{"formula": "Ta3Nb3As5P", "sg": "Cm", "xc": "r²SCANh", "remark": "doubtful: it includes the strain energy of another functional's geometry", "energy of mixing from TaNbP2 and TaNbAs2 in the Cm structure [meV/atom]": 5.119}